formula; symmetry; system; method; remark; result
transition state of the gas-phase ligand exchange Cu(iPr-amd) + BH3 → CuH + BH2N(C(CH3)(NCH(CH3)2))(CH(CH3)2); -; "singlet path, step 2 of 2; iPr-amd: N,N'-diisopropylacetamidinate"; ωB97X-D3(BJ); -; "boron–nitrogen distance for the bond that the reaction forms 1.49 Å; MBO of the B–N bond that forms in the reaction 0.96"
3C-SiC (F-43m) containing 1.8×10²¹ cm⁻³ of substitutional Sb_C (3.7% of the C sublattice); -; periodic neutral impurities, r2SCAN lattice of the undoped host, spin-orbit coupling neglected; TASK on r2SCAN geometries; the same calculation in HSE06 missed its lab check; "computed shift in band-gap energy when the undoped host is given as many electrons, balanced by a uniform positive background charge -0.053 eV; conductivity effective mass of the undoped host with an equal electron concentration in jellium 0.354 m_0; unscreened free-carrier plasma energy of the undoped crystal with as many electrons and a uniform neutralising background 2.64 eV"
neutral Ca atom interacting with a neutral Sr atom in vacuum; -; most stable electronic state found, E = 0 for the dissociated atoms; scalar-relativistic PBE0; not checked against measurements; "interaction potential at an internuclear distance of 1.2 Å 68.08 eV; interaction potential at an internuclear distance of 1.3 Å 48.16 eV; interaction potential at an internuclear distance of 1.4 Å 34.51 eV; interaction potential at an internuclear distance of 1.5 Å 24.87 eV; interaction potential at an internuclear distance of 1.6 Å 18.11 eV; interaction potential at an internuclear distance of 1.8 Å 9.933 eV"
α-cristobalite SiO2(101) with 4.9 Q³ silanols/nm²; -; "Al atom (in C2H6AlO; bonded to O and C, and to 2 O of the surface) of the adsorbed product of the step O-AlEt2* + H2O → O-AlEt(OH)* + C2H6 (earlier: AlEt3 monomer binds at O-H and loses Et as C2H6), at a coverage of 0.61/nm²"; r2SCAN on r2SCAN+rVV10 geometries; the product may have lower forms; "Bader atomic charge q(Al) in the electronic ground state 2.42 e; Bader charge on core-ionised Al, counting the hole's positive charge 2.73 e; extra electrons in the adsorbate's Bader volumes with the core hole relative to the ground state (overestimate of charge transfer) 0.24"
Ti(CH3C(CH3)O) adsorbed on Si-terminated C54-TiSi2(111); -; -; rev-vdW-DF2; -; "net QTAIM charge on the adsorbate 0.67 e; work-function difference between the surface with and without the adsorbate, one adsorbate per 1.36 nm² -0.22 eV; wavenumber of the stiffest harmonic adsorbate mode 3024 cm^-1"
Zn/Ti co-substituted wurtzite AlN with cation-site fractions of 16.7% Zn and 16.7% Ti; -; cell and ions relaxed to zero stress, single Al32Zn8Ti8N48 SQS cell; r2SCAN+rVV10; -; "mean Z*_⊥(N), perpendicular to c -2.67 e; mean Born dynamical charge of N along [0001] or [001] (c axis) -2.85 e"
BMe3 adsorbed on Ir(111), with a quarter layer of O in fcc hollows (2×2); -; associative (non-dissociative) adsorption at 0.98 nm⁻²; rev-vdW-DF2; not checked against measurements; ΔE_ads (negative means binding) -0.54 eV
gaseous Ru(C6H6)(chd); -; name: (benzene)(1,3-cyclohexadiene)ruthenium; ωB97X-D3(BJ); -; ZPE 6.258 eV
non-crystalline InGaZnO4 formed by cooling at 270 kelvin per picosecond; -; "Zn atom (bonded to 4 O; 3.85 Å from the defect) at interstitial H (charge -1; as H on metal; nearest metals Ga at 1.6 Å, Ga at 2.0 Å, In at 2.6 Å, Zn at 3.5 Å and Zn at 3.5 Å)"; DFT (r2SCAN); "such values missed their lab check; a learned potential made the glass; usually not the lowest form at this charge"; "C_Q(⁶⁷Zn) 18.7 MHz; quadrupolar asymmetry 0.81"
amorphous In-Zn oxide (In:Zn = 5:1); -; "O atom (bonded to 3 In and 1 Zn; 3.63 Å from the defect) at an O vacancy holding two H (charge +2; as one H on metal and a hydroxyl; the missing O was bonded to 4 In and 1 Zn; nearest metals Zn at 2.0 Å, In at 2.3 Å, In at 2.6 Å, In at 2.7 Å and In at 2.8 Å)"; DFT (r2SCAN); "such values missed their lab check; a learned potential made the glass"; "nuclear quadrupole coupling constant C_Q of ¹⁷O -2.70 MHz; quadrupolar asymmetry 0.12"
amorphous In-Ga-Zn oxide (In:Ga:Zn = 3:1:2); -; "O atom (neighbours Zn at 1.83 Å (which has 3 O), In at 2.07 Å (6 O), In at 2.08 Å (5 O); 2.52 Å from the defect) at an O vacancy holding two H (charge +1; as two H on metals; the missing O was bonded to 2 In, 1 Ga and 1 Zn; nearest metals In at 2.1 Å, In at 2.1 Å, Ga at 2.3 Å, Zn at 2.8 Å and Ga at 3.3 Å)"; HSE06 on r2SCAN geometries; "a learned potential made the glass; this form is never the stable one in HSE06"; "atomic s spin population ρ_s in the PAW sphere 0.003 electrons; p component of the local spin magnetization in the PAW sphere 0.123 electrons"
Si(100)-(2×1), with one H on each dimer atom versus amorphous SiO2 with 4.1 OH per nm²; -; "initial uptake of tricarbonyl(trimethylenemethane)ruthenium after the inhibitor acetic acid (100 Pa; a full layer wherever it stays), precursor at 10 Pa"; transition-state theory on ωB97M-V//r2SCAN+rVV10 (no better than guessing on published processes); "r2SCAN+rVV10 missed its lab check on sticking probabilities; first steps on ideal surfaces, not a film's selectivity; one patch of a glass that a learned potential made; the reference surface relaxed to a lower form; the slab has a lower form; this approach missed its lab check on selectivity; uptake on H-terminated Si is rough; uptake on SiO2 may be too high"; "log10 of the ratio of the uptake rate on H-terminated Si to that on SiO2 at 150 °C 1.3; log10 of the ratio of the uptake rate on H-terminated Si to that on SiO2 at 250 °C 1.5"
CHNH adsorbed on the (010) surface of NiSi with mixed Ni/Si termination (lattice parameters b < a < c); -; -; rev-vdW-DF2; this method missed its lab check; formation energy taking CH4(g), NH3(g) and H2(g) as reference states 0.70 eV
Σ53 (720)[001] symmetric tilt grain boundary in fcc Cu; -; -; LAK + Landauer transport; the same calculation in r2SCAN missed its lab check; "specific resistance 0.143 fΩ m²; average electron reflection coefficient 14.0 %; Landauer conductance per unit cross-sectional area 0.9770 ×10¹⁵ S/m²"
SiCO glass without hydrogen (carbon content 9 at.%, represented by Si42C10O64); -; one Xe atom, one amorphous cell, at its Si6C1O5 ring bottleneck, nearest atom 1.78 Å from the center in the gas-free matrix, minimum penetrant–matrix distance Xe–O 2.57 Å; r2SCAN+rVV10; the glass is a bond-switching model; "distance covered in the barrier-crossing hop 8.2 Å; max net atomic shift over the hop (glass atoms only) 0.1 Å; E_m of that single hop from its higher-energy site (coarser settings) 5.97 eV; diffusion barrier of that individual hop from its more stable site, with coarser settings 5.97 eV"
clean Ru(0001); -; "reaction Ru(cymene)(chd) → C16H21Ru* + H* (by C-H scission; Ru(cymene)(chd) = (1,3-cyclohexadiene)(p-cymene)ruthenium) at a full inhibitor layer of acetylacetone (enol) (bound by Hacac → C5H7O2* + ½ H2; 2.5 per nm²), less one molecule per cell,, 1.57 nm² supercell, gas pressure 10 Pa"; transition-state theory on r2SCAN+rVV10; "not checked against measurements; a spectator ligand has slipped on or left its metal; assumes that the H is carried off; other bonds change too; the top may be a constrained point on the way into the layer; with estimated vibrations"; "log10 of the site-normalized net reaction rate in s⁻¹ at 150 °C, with competing channels neglected 2.4; log10 of the site-normalized net reaction rate in s⁻¹ at 250 °C, with competing channels neglected 1.4; log10 of the site-normalized net reaction rate in s⁻¹ at 350 °C, with competing channels neglected 0.7"
amorphous In-Ga-Zn-O (In:Ga:Zn = 1:1:2); -; "O atom (bonded to 3 In; 3.09 Å from the defect) at an O vacancy holding one H (charge +1; as H on metal; the missing O was bonded to 1 In, 1 Ga and 2 Zn; nearest metals Zn at 1.9 Å, Zn at 1.9 Å, In at 2.3 Å, Ga at 2.9 Å and Ga at 3.6 Å)"; DFT (r2SCAN); "such values missed their lab check; a learned potential made the glass"; "nuclear quadrupole coupling constant C_Q of ¹⁷O 2.95 MHz; quadrupolar asymmetry 0.14"
WSi2; I4/mmm, #139; randomly distributed H interstitials, 5.8 defects per 100 lattice sites, static lattice, directionally averaged; PBEsol + Kubo-Greenwood; "not checked against measurements; the extrapolation to zero broadening is over 20% unsure; the host has few or slow carriers, so it may be off severalfold; functionals differ widely on it"; "electrical resistivity in the T → 0 limit 10.7 uOhm cm; residual resistivity per unit defect concentration 1.8 μΩ cm per % of sites"
transition state of the gas-phase reaction Hf(CH3O)3Cp + cyclo[CH2SiH2CH2SiH2] → Hf(CH2SiH2CH2SiH2(cyclo[CHCHCHCHCH]))(CH3O)3; -; "singlet path; second reactant: a molecular model of a carbosilane ring of two Si; surface modeled: a low-k organosilicate"; ωB97X-D3(BJ); another of the model's groups binds in the highest saddle, which may lie too low; "bond-forming Si···C distance 2.50 Å; Mayer bond order of the forming Si-C bond 0.30"
SiH3N(CH3)2* → SiH2N(CH3)2* + H* on O-precovered, Si-terminated tetragonal MoSi2(112) (12.1 O/nm²); -; lateral cell area: 1.24 nm²; harmonic transition-state theory on rev-vdW-DF2; "this method missed its lab check on clean surfaces' barriers; the surface itself rearranges; the layer has a lower arrangement that the search missed; may include a further rebuilding of the surface; may be too fast, as any rise to the separated fragments isn't counted"; "log10 k_fwd (s⁻¹) at 200 °C -1.0; log10 k_fwd (s⁻¹) at 300 °C 1.6; log10 k_fwd (s⁻¹) at 400 °C 3.4"
gaseous HfF2; -; name: hafnium difluoride; binary-encounter-Bethe (BEB) theory on Hartree-Fock orbitals with an ωB97M-V threshold; "not checked against measurements; Hartree-Fock's electronic state may differ from DFT's; the spin-orbit correction may lower a closed shell slightly too much"; "electron-impact total ionization cross section (TICS) at 10 eV 0.647 Å²; electron-impact total ionization cross section (TICS) at 12 eV 1.25 Å²; electron-impact total ionization cross section (TICS) at 15 eV 1.93 Å²; electron-impact total ionization cross section (TICS) at 20 eV 2.90 Å²; electron-impact total ionization cross section (TICS) at 30 eV 4.50 Å²; electron-impact total ionization cross section (TICS) at 50 eV 5.73 Å²"
Mg-substituted polar orthorhombic Hf0.5Zr0.5O2 with Mg on 3.12% of cation sites and 1.56% of the O sites vacant to compensate it; -; Zr16Hf15MgO63 SQS (one configuration), (111) film strained biaxially by 0%, collective polarization reversal, o-t-o path; HSE06 on r2SCAN+rVV10 geometries; not checked against measurements; barrier height for polarization switching 46.9 meV per formula unit
the first intermediate in the aqueous cleavage of the Si-N bond of Si(NH2)3-N(CH3)SiH3 (a cluster model of SiCN) by water (helped by H3PO4); -; "3 further explicit waters, etchant at 1 mol/L, associative path; at this point: adduct"; ωB97M-V/SMD//B3LYP-D4; -; "bond order (Wiberg) of the Si–N linkage to the departing fragment 0.68; IAO partial charge of the central Si 1.69 e; IAO charge on the leaving N -1.01 e; Wiberg bond index of the newly formed Si–O bond 0.49"
gas-phase dissociative ionization e⁻ + Fe(CO)4(NCMe) → Fe(CO)4 + MeCN⁺ + 2 e⁻; -; NCMe: acetonitrile; ωB97M-V//ωB97X-D3(BJ); "not checked against measurements; the double hybrid and the other functionals disagree; a ground state's spin is unsure"; thermodynamic energy threshold E_thr at 0 K 12.71 eV
AlN; P63mc, #186; (01-12) cleavage, WZ phase; DFT (r2SCAN); "this method missed its lab check; may depend on the slab's thickness; leaves out plastic flow and lattice trapping"; "Griffith K_Ic for the least tough crack-front direction 1.48 MPa m^0.5; highest mode-I Griffith critical stress intensity K_G among all crack-front directions 1.49 MPa m^0.5"
β-Ga2O3; C2/m, #12; fluorine interstitial defect (F(i)); DD-RSH-CAM; "a lower state may be missing; the guest may have taken a host atom's site; the host's gap may be too wide; this method missed its lab check"; "trap level E_t − E_v (2+/+) 2.22 eV; trap depth E_c − E_t (2+/+) 3.54 eV; trap level E_t − E_v (+/-) 3.01 eV; trap depth E_c − E_t (+/-) 2.75 eV"
Ca/Si co-substituted wurtzite AlN with cation-site fractions of 4.17% Ca and 4.17% Si; -; cell and ions relaxed to zero stress, single Al44Ca2Si2N48 SQS cell; r2SCAN+rVV10; -; "mean Al charge state from Bader partitioning, positive for electron loss 2.50 e; mean Ca charge state from Bader partitioning, positive for electron loss 1.42 e; mean Si charge state from Bader partitioning, positive for electron loss 3.15 e; mean N charge state from Bader partitioning, positive for electron loss -2.48 e"
neutral Y atom interacting with a neutral Ag atom in vacuum; -; most stable electronic state found, E = 0 for the dissociated atoms; scalar-relativistic CCSD(T); "not checked against measurements; less sure, as one determinant describes the pair poorly"; interaction potential at an internuclear distance of 1.4 Å 35.01 eV
clean NiAl(110) surface; -; "C atom (in C4F4; bonded to 2 F and C) of reacted hexafluorobutadiene (split into 2 × F (on Al) and C4F4 (on Al and Ni)), at a coverage of 1.08/nm²"; RPBE ΔSCF on r2SCAN+rVV10 geometries; "its lab check passed, but had no case like this; other products may be lower"; C 1s binding energy (referenced to the Fermi level, calibrated to one measured line) 287.81 eV
reaction cyclo[CCCHCHCHCH]* → cyclo[CCCCHCHCH]* + H* on Al-terminated Al3Ti(110); -; -; harmonic transition-state theory on rev-vdW-DF2; this method missed its lab check on barriers; "log10 k_fwd (s⁻¹) at 200 °C -2.0; log10 k_fwd (s⁻¹) at 300 °C 0.7; log10 k_fwd (s⁻¹) at 400 °C 2.5; log10 of the reverse rate constant in s⁻¹ at 300 °C, per site at unit coverages 4.4"
hydroxylated α-Al2O3(0001) surface with 15.3 bridging OH groups per nm²; -; "Ti atom (in C9H21O3Ti; bonded to 3 O, and to 3 O of the surface) of the adsorbed product of the step O-H* + Ti(OiPr)4 → O-Ti(OiPr)3* + iPrOH, at a coverage of 0.73/nm²"; PBEsol ΔSCF on r2SCAN+rVV10 geometries; "its lab check passed, but had no case like this; its calibration, in a metal, may not carry over; the product may have lower forms; less sure for a transition metal in a compound"; Ti 2p3/2 core-level binding energy (CLBE, from the surface's pre-adsorption vacuum level, aligned to one measured peak) 460.94 eV
m-HfO2 (100) slab in vacuum (P21/c, 6 cation layers); -; O adatoms bound as peroxide, 2 per 27 Å² on each surface; one-shot HSE06 on r2SCAN+rVV10 orbitals and geometries; "not checked against measurements; the k-mesh can miss a band edge"; "mean ionization potential (IP) of the top and bottom surfaces 8.77 eV; EA (average of both surfaces) 4.14 eV; computed electronic band gap (counting any surface states) 4.62 eV"